WC predicts that V substituting for Cr in CrPO5 [Cc] (1 in 4) (remark: doubtful: it includes the strain energy of another functional's geometry) has a substitutional energy of -2.25 eV. DFT (r2SCAN) gives Pt on the Ni site in NiFe$_{3}$ [Pm-3n] (25% Pt) a DOS within ~0.4 eV of E$_{F}$ of 0.585 states/eV per atom, a degree of spin polarisation around E$_{F}$ of -55.34 %, a net magnetic moment of the simulation cell (spin only) of 36.3 μB and a largest local magnetic moment (spin contribution) of 2.873 μB. PET-OMat-S (machine-learned potential) predicts that Co on the Ru site in Al$_{6}$Ru [Cmcm] (1 in 4) has a substitutional energy of 0.76 eV. hybrid DFT (HSE06) predicts that a (110) film of MnFe2PdNi2 (about 7 Å thick) has a DOS within ~0.2 eV of E$_{F}$ of 0.256 states/eV per atom, a degree of spin polarisation around E$_{F}$ of -14.25 % and a largest local magnetic moment (spin contribution) of 4.372 μB. DFT (r2SCAN) predicts that a neutral missing As atom in Ni$_{2}$HfAs$_{2}$ [P-3m1] (30-atom cell) has an average nearest-neighbor outward relaxation at the defect site of -0.436 Å and a largest displacement of a host atom of 2.064 Å. PBEsol+D3 gives Sn on the In site (site 6 of 6) in In$_{6}$Te$_{2}$Se$_{3}$S [P3m1] (1 in 18) (remark: doubtful) a net magnetic moment of the simulation cell (spin only) of 0.334 μB and a largest local magnetic moment (spin contribution) of 0.062 μB. DFT-PBEsol predicts that Pt on the Ni site in Ni$_{3}$VSe$_{4}$ [P-43m] (1 in 12) has a DOS within ~0.4 eV of E$_{F}$ of 0.844 states/eV per atom. SG4 predicts that Au$_{3}$Na$_{2}$KAs$_{2}$ [R-3m] has a cell volume per atom of 23.4 Å³ per atom. DFT-PBEsol predicts that a (110) slab of PdBaTe [I4$_{1}$md] (11.4 Å film) has a computed band gap E$_{g}$ of 0.50 eV. DFT-PBEsol predicts that the (110) surface of SrCd2 [Imma] (4.3 Å film) (remark: doubtful) has a DOS within ~0.2 eV of E$_{F}$ of 0.484 states/eV per atom. HISS gives a neutral cobalt vacancy in calcium cobalt copper nitride Ca$_{2}$CoCuN$_{2}$ [Pmmm, No. 47] (calculated in a cell of 24 atoms) (remark: doubtful) a computed maximum bandgap in the neighbourhood of the Fermi energy of 1.773 eV. HISS predicts that the (110) surface of KSrRhH6 [F-43m] (8.1 Å film) (remark: doubtful: it includes the strain energy of another functional's geometry) has a surface energy of 0.42 J/m^2. DFT-PBEsol gives CuBaO$_{4}$ [P-1] a cell volume per atom of 14.1 Å³ per atom. DFT (r2SCAN) gives Nb on the Hf site (site 1 of 2) in TiHf$_{2}$Pb$_{3}$O$_{9}$ [P3m1] (1 in 4) an a-axis length of 5.737 Å, a c-axis length of 7.091 Å, a mean dopant-site bond length (CN = 6) of 2.021 Å and a ΔV/V (per-atom volumes) of -0.833 %. DFT (r2SCAN) predicts that ordered Cd$_{0.5}$Hg$_{0.25}$Zn$_{0.25}$Te [Pm] has a computed maximum bandgap in the neighbourhood of the Fermi energy of 0.757 eV and a computed energy of the lowest unoccupied state relative to the highest occupied state of 0.757 eV. GAM gives a (11-20) slab of Zn$_{2}$CuIrBa$_{4}$ [P-6m2] (4.4 Å film) a work function Φ of 2.52 eV.